{"compound": "Ni2Ru3", "space_group": "R-3m", "method": "r2SCAN", "mean atomic volume [Å³ per atom]": 12.6}
{"compound": "Ti3Br2Cl4", "space_group": "P3m1", "method": "LDA", "average electron effective mass [m0]": 1.30}
{"compound": "Ag4Cu4Ru", "space_group": "I4/mmm", "method": "r2SCAN", "net spin moment [Bohr magnetons per atom]": 0.17}
{"compound": "Cd2SiGeP3Bi", "space_group": "P1", "method": "PBEsol+D3(BJ)", "average electron effective mass [m0]": 0.06}
{"compound": "InGa3Al4N2As6", "space_group": "Cm", "method": "optB88-vdW", "computed E_g^dir [eV]": 0.154}
{"compound": "WZn2O4", "space_group": "C2/c", "method": "MACE-MPA-0 (machine-learned potential)", "mean atomic volume [Å³ per atom]": 14.4}
{"compound": "Hg2MgSSe2", "space_group": "Cmc21", "method": "PET-MAD-S 1.6 (machine-learned potential)", "mean atomic volume [Å³ per atom]": 27.3}
{"compound": "FeCaC", "space_group": "P4/nmm", "method": "PET-OMat-S (machine-learned potential)", "Hill shear modulus [GPa]": 41.83, "VRH Young's modulus [GPa]": 95.18, "C11 [GPa]": 172.2, "C12 [GPa]": 28.88, "C13 [GPa]": 9.28, "C33 [GPa]": 43.17}
{"compound": "low-cristobalite aluminum phosphate", "space_group": "C2221", "method": "r2SCAN", "computed band gap [eV]": 6.32, "lab value": "AlPO4 (phase not stated): optical gap = 8.1 eV"}
{"compound": "Ta2FeKO6", "space_group": "Fm-3m", "method": "MS2", "remark": "not the ground state", "spin polarization near E_F [%]": -75.00, "maximum spin magnetic moment on a single atom [μ_B]": 3.074}
{"compound": "HfPtVS6", "space_group": "P312", "method": "sX-LDA", "maximum spin magnetic moment on a single atom [μ_B]": 1.944}
{"compound": "Pd3Ni", "space_group": "Cmmm", "system": "constrained to the PtPd3 lattice", "method": "PBEsol", "avg. NN distance r_NN [Å]": 2.743, "mean distance d_avg of the 12 nearest atoms from the Ni site [Å]": 2.746}